Simulation summary

polar orthorhombic (Pca21) Hf0.5Zr0.5O2 ((001) film at +2% biaxial strain, one quasi-random Hf16Zr16O64 cell, uniform polarization reversal through the tetragonal structure) was studied in HSE06 on r2SCAN+rVV10 geometries (remark: the tetragonal structure is no minimum here, so the path may pass by others), where its calculated bandgap (at the transition state) equals 5.95 eV.